{"formula": "graphite(0001)", "case": "one impact of a neutral 30 eV Ar atom, incident along the normal, on a line that passes 0.70 Å from C at the top and 0.72 Å from C at the top, slab at 0 K, depths below the host's highest atom, negative above it", "xc": "r2SCAN molecular dynamics", "remark": "one trajectory, not a mean", "distance from the projectile to its nearest atom (at 1.1 fs) [Å]": 3.39, "distance from the projectile to its nearest atom (at 6.5 fs) [Å]": 2.76, "distance from the projectile to its nearest atom (at 12 fs) [Å]": 2.16, "distance from the projectile to its nearest atom (at 18.1 fs) [Å]": 1.70, "distance from the projectile to its nearest atom (at 21.2 fs) [Å]": 1.63, "distance from the projectile to its nearest atom (at 38.4 fs) [Å]": 2.42}
{"formula": "bare monoclinic HfO2(-111) slab", "case": "one impact of a neutral 25 eV H atom, incident along the normal, on a line that passes 0.80 Å from O 1.2 Å below the top and 1.59 Å from Hf 1.2 Å below the top, slab at 0 K, depths below the host's highest atom, negative above it", "xc": "r2SCAN molecular dynamics", "remark": "one trajectory, not a mean", "distance from the projectile to its nearest atom (at 5.7 fs) [Å]": 0.99, "distance from the projectile to its nearest atom (at 6.7 fs) [Å]": 1.45, "distance from the projectile to its nearest atom (at 13.3 fs) [Å]": 1.46, "distance from the projectile to its nearest atom (at 16 fs) [Å]": 0.67, "distance from the projectile to its nearest atom (at 19.3 fs) [Å]": 1.74, "distance from the projectile to its nearest atom (at 25 fs) [Å]": 1.35}
{"formula": "clean Pt(111) surface", "case": "one impact of a neutral 6.8 eV Xe atom, incident at 30° from the normal, on a line that passes 1.38 Å from Pt at the top and 1.69 Å from Pt at the top, slab at 0 K, depths below the host's highest atom, negative above it", "xc": "r2SCAN molecular dynamics", "remark": "one trajectory, not a mean", "distance from the projectile to its nearest atom (at 1.3 fs) [Å]": 4.46, "distance from the projectile to its nearest atom (at 24 fs) [Å]": 3.91, "distance from the projectile to its nearest atom (at 44.4 fs) [Å]": 3.48, "distance from the projectile to its nearest atom (at 65 fs) [Å]": 3.08, "distance from the projectile to its nearest atom (at 86.4 fs) [Å]": 2.56, "distance from the projectile to its nearest atom (at 112.7 fs) [Å]": 2.22}
{"formula": "clean W(110) surface", "case": "one impact of a neutral 25 eV H atom, incident along the normal, aimed at a point 0.1 Å from the highest W atom, on a line that passes 0.10 Å from W at the top and 1.48 Å from W 2.1 Å below the top, slab at 0 K, depths below the host's highest atom, negative above it", "xc": "r2SCAN molecular dynamics", "remark": "one trajectory, not a mean; leaves out the loss to the electrons, which may be larger", "distance from the projectile to its nearest atom (at 5.3 fs) [Å]": 1.87, "distance from the projectile to its nearest atom (at 6.1 fs) [Å]": 2.50}
{"formula": "bromine-terminated silicon (100) in the 2×1 reconstruction (one Br at each end of every dimer)", "case": "one impact of a neutral 50 eV Ar atom, incident at 75° from the normal, on a line that passes 1.68 Å from Br 2.1 Å above the top and 0.29 Å from Br 2.1 Å above the top, slab at 0 K, depths below the host's highest atom, negative above it", "xc": "r2SCAN molecular dynamics", "remark": "one trajectory, not a mean", "distance from the projectile to its nearest atom (at 124.9 fs) [Å]": 4.13}
{"formula": "clean Cu(111) surface", "case": "one impact of a neutral 25 eV Ar atom, incident along the normal, aimed at a point 0.1 Å from the middle of the widest gap between the top atoms, on a line that passes 1.36 Å from Cu at the top and 1.47 Å from Cu at the top, slab at 0 K, depths below the host's highest atom, negative above it", "xc": "r2SCAN molecular dynamics", "remark": "one trajectory, not a mean", "distance from the projectile to its nearest atom (at 36.6 fs) [Å]": 1.70, "distance from the projectile to its nearest atom (at 78.4 fs) [Å]": 2.62, "distance from the projectile to its nearest atom (at 106.8 fs) [Å]": 2.81, "distance from the projectile to its nearest atom (at 129.2 fs) [Å]": 3.19, "distance from the projectile to its nearest atom (at 149.5 fs) [Å]": 3.65, "distance from the projectile to its nearest atom (at 169.3 fs) [Å]": 4.09}
{"formula": "rearranged form of amorphous SiO2 with F", "case": "one impact of a neutral 25 eV Ar atom, incident along the normal, on a line that passes 0.81 Å from F at the top and 1.47 Å from Si 1.3 Å below the top, slab at 0 K, depths below the host's highest atom, negative above it", "xc": "r2SCAN molecular dynamics", "remark": "one trajectory, not a mean; a learned potential made the glass", "distance from the projectile to its nearest atom (at 37.2 fs) [Å]": 2.75, "distance from the projectile to its nearest atom (at 47.2 fs) [Å]": 2.85, "distance from the projectile to its nearest atom (at 98.4 fs) [Å]": 2.00, "distance from the projectile to its nearest atom (at 235.2 fs) [Å]": 2.54, "distance from the projectile to its nearest atom (at 352 fs) [Å]": 2.50, "distance from the projectile to its nearest atom (at 522.2 fs) [Å]": 3.55}
{"formula": "rearranged form of amorphous Si3N4 with F and NH", "case": "one impact of a neutral 25 eV Ar atom, incident along the normal, aimed at a point 0.1 Å from the highest Si atom, on a line that passes 0.69 Å from F 0.6 Å above the top and 0.10 Å from Si 0.8 Å below the top, slab at 0 K, depths below the host's highest atom, negative above it", "xc": "r2SCAN molecular dynamics", "remark": "one trajectory, not a mean; a learned potential made the glass", "distance from the projectile to its nearest atom (at 1.2 fs) [Å]": 3.21, "distance from the projectile to its nearest atom (at 7.1 fs) [Å]": 2.58, "distance from the projectile to its nearest atom (at 13.1 fs) [Å]": 1.98, "distance from the projectile to its nearest atom (at 19.7 fs) [Å]": 1.61, "distance from the projectile to its nearest atom (at 29.1 fs) [Å]": 2.21, "distance from the projectile to its nearest atom (at 42.2 fs) [Å]": 2.06}
{"formula": "clean Mo(110) surface", "case": "one impact of a neutral 35 eV Ar atom, incident along the normal, on a line that passes 0.87 Å from Mo at the top and 0.84 Å from Mo 2.1 Å below the top, slab at 0 K, depths below the host's highest atom, negative above it", "xc": "r2SCAN molecular dynamics", "remark": "one trajectory, not a mean", "distance from the projectile to its nearest atom (at 1 fs) [Å]": 4.21, "distance from the projectile to its nearest atom (at 6 fs) [Å]": 3.58, "distance from the projectile to its nearest atom (at 11 fs) [Å]": 2.95, "distance from the projectile to its nearest atom (at 16 fs) [Å]": 2.34, "distance from the projectile to its nearest atom (at 21.3 fs) [Å]": 1.77, "distance from the projectile to its nearest atom (at 26.4 fs) [Å]": 1.52}
{"formula": "1L-MoS2", "case": "one impact of a neutral 25 eV He atom, incident along the normal, on a line that passes 1.44 Å from S at the top and 1.89 Å from S at the top, slab at 0 K, depths below the host's highest atom, negative above it", "xc": "r2SCAN molecular dynamics", "remark": "one trajectory, not a mean", "distance from the projectile to its nearest atom (at 10.3 fs) [Å]": 1.78, "distance from the projectile to its nearest atom (at 12.5 fs) [Å]": 1.67, "distance from the projectile to its nearest atom (at 17 fs) [Å]": 1.72, "distance from the projectile to its nearest atom (at 21.3 fs) [Å]": 1.79, "distance from the projectile to its nearest atom (at 23.2 fs) [Å]": 2.08, "distance from the projectile to its nearest atom (at 27.1 fs) [Å]": 3.04}